According to r²SCAN, the recoil ejection of F from the surface of GaN(0001) with an F to top-Ga ratio of 3:4 (kick along the outward normal to the F atom, which has 1 F-Ga bond to the surface and is outermost, 1.05 nm² cell at 0 K) has a length of its F-Ga bond to the surface (before the kick) of 1.79 Å, a Bader charge of the kicked F (before the kick) of -0.74 e and a mean Bader charge of the Ga bonded to it (before the kick) of 1.73 e.